DFT results

Formula & Case & Theory & Remark & one-third of the trace of the ¹⁷O hyperfine tensor [MHz] & Smallest-magnitude ¹⁷O A-tensor principal component [MHz] & Intermediate-magnitude principal value of the ¹⁷O hyperfine tensor [MHz] & ¹⁷O hyperfine tensor eigenvalue of greatest magnitude [MHz] \\
\hline
underdense amorphous InGaZnO4 of density 4.75 g/cm³ & O atom (neighbours Ga at 1.82 Å (which has 4 O), In at 2.12 Å (5 O), In at 2.14 Å (3 O); 3.41 Å from the defect) at an O vacancy holding one H (charge 0; as H on metal; the missing O was bonded to 2 In and 1 Ga; nearest metals Ga at 1.8 Å, In at 2.3 Å, Zn at 2.9 Å, In at 3.0 Å and Ga at 3.1 Å) & LAK on r2SCAN geometries & not checked against measurements; a learned potential made the glass; this form is never the stable one in HSE06 & -95.0 & -85.0 & -85.0 & -116 \\
a-In–Ga–Zn–O with cation ratio In:Ga:Zn = 2:3:1 & O atom (neighbours Ga at 1.86 Å (which has 4 O), Ga at 1.95 Å (5 O), In at 2.13 Å (4 O); 3.25 Å from the defect) at an O vacancy holding one H (charge 0; as H on metal; the missing O was bonded to 2 In and 2 Ga; nearest metals Ga at 2.0 Å, Ga at 2.0 Å, In at 2.5 Å, In at 2.5 Å and In at 3.5 Å) & HSE06 on r2SCAN geometries & not checked against measurements; a learned potential made the glass; this form is never the stable one in HSE06 & -54.1 & -44.7 & -45.3 & -72.2 \\